compound	space group	method	result
Al$_{3}$Ag$_{2}$La$_{2}$	C2/m	r2SCAN	nearest neighbours (Al–Al) 2.66 Å; nearest neighbours (Ag–Al) 2.72 Å; nearest neighbours (La–Ag) 3.19 Å
PdV2S5	C2/m	r2SCAN	nearest neighbours (Pd–S) 2.32 Å; nearest neighbours (V–S) 2.34 Å
NbIrCuIn	F-43m	r2SCAN	nearest neighbours (Ir–In) 2.75 Å; nearest neighbours (Nb–Cu) 2.75 Å; nearest neighbours (Nb–Ir) 2.75 Å
Ca3AsBr2Cl	P4/mmm	r2SCAN+rVV10	nearest neighbours (Ca–As) 2.90 Å; nearest neighbours (Ca–Br) 2.90 Å; nearest neighbours (Ca–Cl) 2.90 Å
Sn$_{4}$ZnIr	C2/m	r2SCAN	nearest neighbours (Ir–Sn) 2.81 Å; nearest neighbours (Ir–Zn) 2.83 Å; nearest neighbours (Zn–Sn) 2.84 Å
Ni$_{2}$BaGe$_{2}$	I4/mmm	r2SCAN	nearest neighbours (Ni–Ge) 2.33 Å; nearest neighbours (Ba–Ge) 3.50 Å
CsGe	P$\bar{4}$3n	r2SCAN	nearest neighbours (Ge–Ge) 2.55 Å; nearest neighbours (Cs–Ge) 3.63 Å
SnNiBa	C2/m	r2SCAN	nearest neighbours (Ni–Sn) 2.52 Å; nearest neighbours (Ba–Ni) 2.99 Å
Np$_{5}$LiS$_{8}$	P1	r2SCAN	nearest neighbours (Li–S) 2.75 Å; nearest neighbours (Np–S) 2.80 Å
BaPd2Au	R-3m	r2SCAN	nearest neighbours (Pd–Au) 2.72 Å; nearest neighbours (Ba–Pd) 2.97 Å
AgCaGe$_{2}$	P2$_{1}$/m	r2SCAN	nearest neighbours (Ge–Ge) 2.45 Å; nearest neighbours (Ag–Ge) 2.63 Å; nearest neighbours (Ca–Ge) 3.00 Å
Zr$_{2}$N$_{2}$Te	P$\bar{3}$m1	r2SCAN	nearest neighbours (Zr–N) 2.16 Å; nearest neighbours (Zr–Te) 3.11 Å